First-principles data

## Si dangling orbital (•Si≡Ge2O) in the near-interface region of HfO2/SiO2 on (001)-oriented Si0.75Ge0.25 strained to the Si lattice, 0.4 Å into the Si0.75Ge0.25 from interface 4, the lower (001) face of Si0.75Ge0.25 against SiO2, total charge -1, reaction: Si-H + H in a bond of the channel → bare Si + H2
HSE results
remark: one path at one site in one model; the bonds that change differ from those named; the products have a lower arrangement; this method missed its lab check
energy of the final state relative to the neutral dangling bond alone, H2 in the gas and an electron at the conduction edge of Si0.75Ge0.25: -0.12 eV

## a Si dangling bond (backed by three Si) near the interface of SiO2 on Si0.75Ge0.25(001) strained to Si, 0.8 Å into the Si0.75Ge0.25 from interface 2, total charge -1, reaction: Si-H + H in a bond of the channel → bare Si + H2
HSE results
remark: one path at one site in one model; the bonds that change differ from those named; the products have a lower arrangement; this method missed its lab check
energy of the final state relative to the neutral dangling bond alone, H2 in the gas and an electron at the conduction edge of Si0.75Ge0.25: 0.49 eV